Simulation summary

Sn4GeSi3 (Pmm2)
functional: DFT-PBE
Hill shear modulus: 30.76 GPa
Hill Young's modulus EH: 76.94 GPa
Poisson's ratio (Voigt–Reuss–Hill average): 0.251
HV (empirical estimate): 4.645 GPa